DFT results

Br6Ni2Pb in #162
functional: LDA
remark: doubtful: the gap is so narrow that the bands may be inverted
hole mass (harmonic mean over directions): 1.416 m_e

Au3S3Sc3SeTe2 in #8, on the lattice of Au3In3S3Te2Se
functional: HSE06
calculated smallest direct gap: 0.166 eV

CdMgS2Se2Zn2 in #8
functional: TASK
hole mass (harmonic mean over directions): 0.695 m_e

AgScSe2 in #12
functional: PBEsol
remark: without LO-TO splitting
highest zone-center phonon: 258 cm⁻¹

Al3GaP4 in #215
functional: LDA
hole mass (harmonic mean over directions): 0.315 m_e

RuPd2Au6 in Immm
functional: r2SCAN
remark: doubtful
formation energy: 0.1 eV per atom

AgINi2O6 in #146, +2% biaxial strain in the (0001) plane
functional: HSE06
remark: not the ground state
volume: 12 Å³ per atom

ramsdellite titania
functional: HSE06
calculated band gap: 4.1 eV
measured: TiO2 (anatase, I41/amd): band gap = 3.2 eV (bulk value)

CaAlBSnO6 in R3
functional: HSE06+BSE
binding energy of the lowest direct exciton: 0.824 eV
energy of the lowest bright exciton: 3.911 eV
refractive index at 589 nm with excitons: 1.850

Nb6W in #12
functional: PET-OMat-S (machine-learned potential)
bulk modulus: 183 GPa

Ag2Ca2GaSn3 in #8, at 0.5 GPa
functional: PBEsol+D3(BJ)
density of states within about 0.2 eV of the Fermi level: 0.398 states/eV per atom

GeHg3O4 in #1, -1.5% biaxial strain in the (100) plane
functional: r²SCAN+D3(BJ)
volume: 17 Å³ per atom

GaSSe in #1
functional: LDA
electron effective mass: 0.22 electron masses

Bi-IV in Cmce
functional: HSE06
calculated band gap: 0.0 eV
measured: Bi (phase not stated): band gap = 0.8 eV (monolayer, planar honeycomb bonded to SiC(0001), topologically nontrivial gap)

Sc4Ir2Zn in R-3m
functional: HSE06
calculated band gap: 0.0 eV

AsGa5N7Sb3 in #156
functional: HSE12s
calculated band gap: 0.0 eV